We ran r2SCAN+rVV10 on In₃₆OsTe₁₈Se₁₇ (#156) and found that its formation energy is -0.46 eV/atom.

When PmAu₅ (#216) is calculated with r²SCAN, the formation energy is -0.51 eV/atom.

We ran r2SCAN+U on Bi2CuFeO6 (R3) and found that its formation energy is -1.27 eV/atom.

When OsSi₇O₁₆ (#1) is calculated with r²SCAN, the formation energy is -2.62 eV/atom.

When V₁₂CuGe₃ (#47) is calculated with r²SCAN, the formation energy is -0.27 eV/atom.

We ran r2SCAN+rVV10 on Hg(C₅H₃N₆)₂·2H₂O (#14) and found that its formation energy is -0.01 eV/atom.

When LaPdSbO6 (P312) is calculated with r²SCAN, the formation energy is -1.91 eV/atom.

When Al₁₆C₈SeS₇ (#82) is calculated with r2SCANh, the formation energy is -0.72 eV/atom.

We ran rev-vdW-DF2 on Al₂GeS (#122) and found that its formation energy is -0.48 eV/atom.

When NaInTe2 (Ibam) is calculated with HSE06, the formation energy is -0.71 eV/atom.

When BaCaVO(PO₄)₂ (#14) is calculated with r2SCAN+U, the formation energy is -2.99 eV/atom.

We ran r2SCANh on ScAl₁₅Si₈Se₈ (#5) and found that its formation energy is -0.40 eV/atom.

When LiGeSbTe₃ (#8) is calculated with r2SCAN+rVV10, the formation energy is -0.34 eV/atom.

When Sc₃MgRu₂ (#123) is calculated with r²SCAN, the formation energy is -0.49 eV/atom.

When La₄PdCu₃ (#6) is calculated with LDA, the formation energy is -0.28 eV/atom.

When La2Pt3Sn5 (Ibam) is calculated with r²SCAN, the formation energy is -0.87 eV/atom.

We ran r2SCAN+rVV10 on MgZnSeS (#156) and found that its formation energy is -1.22 eV/atom.

When Y11CrF36 (P1) is calculated with r²SCAN, the formation energy is -4.31 eV/atom.

We ran r²SCAN on CoB (cobalt monoboride) (#62) and found that its formation energy is -0.29 eV/atom.

When Pu₃InN (#221) is calculated with r²SCAN, the formation energy is -0.89 eV/atom.

We ran r2SCAN+rVV10 on Tl₂ZnSnS₄ (#121) and found that its formation energy is -0.60 eV/atom.

We ran r²SCAN on AcCuIn4 (Cmcm) and found that its formation energy is -0.39 eV/atom.

We ran r²SCAN on Sm₃SnN (#221) and found that its formation energy is -1.16 eV/atom.

When Ba₅Bi₃O (#140) is calculated with r²SCAN, the formation energy is -1.57 eV/atom.